Computed values

Within HSE06-D3(BJ), the band of the bend of OH bonded to two Hf (the 3rd highest in wavenumber of 3 such; 4 modes per cell) on hydroxylated monoclinic HfO2(001), with 7.6 bridging OH per nm² (1.1 nm² cell) (remark: not checked against measurements; less sure, as it couples to atoms that were held) is found to have an infrared band strength per cell for out-of-plane polarisation of 110 km/mol.